At the the study of adsorption in HSE06+D4 (starting from r²SCAN's structures) level, the (001) surface plane of As1 Cu1 Ge1 Te1 (C2/m) shows an adsorption energy of COOH by HSE06+D4 of -0.57 eV, an adsorption energy of HCOO by HSE06+D4 of -0.51 eV and an adsorption energy of COOH less that of HCOO by HSE06+D4 of -0.06 eV.